DFT results

Compound, System, Functional, Remark, d(O–C) at the defect [angstrom]
4H-SiC, "defect pair of a scandium substitutional on silicon and an oxygen interstitial (Sc(Si)–O(i)), 4H polytype, charge state +1, C1 symmetry, close to Cs", HSE06 at r2SCAN's lattice, the ground state's spin is unsure, 1.361